DFT results

crystal, space group, theory, result
Sr₂HgSbP, "Cmc2₁, no. 36", r²SCAN shifted to the HSE06 gap + spin-orbit coupling, refractive index for 589 nm light polarised parallel to the a-axis 4.02; refractive index along the b axis at 589 nm 3.56; index of refraction along c at a wavelength of 589 nm 3.99
K₂TlNbO₄, "Fmm2, no. 42", r²SCAN shifted to the HSE06 gap, "E_onset (direct absorption, α = 1/μm) 4.44 eV; calculated absorption onset relative to the band gap 0.51 eV; E_onset (direct absorption, α = 10/μm) 4.45 eV; optical absorption coefficient for vertical transitions at a wavelength of 589 nm 0.00 per μm; ideal solar cell efficiency for a 0.5 μm thick absorber with direct absorption only 0.0 %"
KCO₂N₃, "P2₁/c, no. 14", r²SCAN, modulus of rigidity 8.3 GPa; Young modulus 21.4 GPa; lateral contraction ratio ν 0.29; density 2.01 g/cm³; inverse volume compressibility 15.3 GPa; Ranganathan–Ostoja-Starzewski anisotropy index 1.3
C₁₃H₁₇ClN₄O, "P1̄, no. 2", r²SCAN+rVV10, average net Bader charge per C atom 0.30 e; average net Bader charge per H atom 0.14 e; average net Bader charge per O atom -1.24 e; average net Bader charge per N atom -1.07 e; average net Bader charge per Cl atom -0.77 e